DFT results

Within HSE06, CsLuO2 (P63/mmc) is found to have a calculated smallest direct gap of 4.399 eV.
Within r2SCAN, Fe2Co2NiPt3 (Fmmm) is found to have an energy of mixing from FeCoNi2 and FeCoPt2 in the P4/mmm structure of 8.573 meV/atom, a Poisson's ratio (Hill average) of 0.306, a longitudinal speed of sound in a polycrystal of 4.956 km/s, a transverse speed of sound in a polycrystal of 2.621 km/s and an elastic Debye temperature of 370.4 K.